DFT results

We ran rev-vdW-DF2 on Ir(CO)2 adsorbate on IrSi(011) with Si termination, indexed with axes b < a < c and found that its d_min(Ir–Si), adsorbate Ir to surface Si is 2.33 Å, its shortest Ir(adsorbate)–Ir(surface) bond length is 2.79 Å, its longest intra-adsorbate Ir-C bond length is 1.89 Å and its r(C–O) within the adsorbate is 1.16 Å.